Computed values

monoclinic YLuTi2N2O4 (No. 5) by r2SCAN => mass per unit volume 6.600 g/cc, average distance from each atom to its closest neighbor 2.008 Å, unit cell dimension a 9.408 Å, unit-cell edge length b 5.424 Å, lattice parameter c 5.476 Å, β (conventional cell) 125.6 °
tetragonal NaGaSe2 (No. 140) by r2SCAN => formation energy from the elements -1.00 eV atom⁻¹
tetragonal Mg4Cl3FAt4 (No. 121) by HSE06+D3 (remark: without LO-TO splitting) => highest Γ-point phonon frequency 326 cm⁻¹
triclinic HgTlAlSeTe3 (No. 1) by HSE06 => lowest optical-branch frequency at the BZ center (negative for an imaginary mode) 36.71 cm⁻¹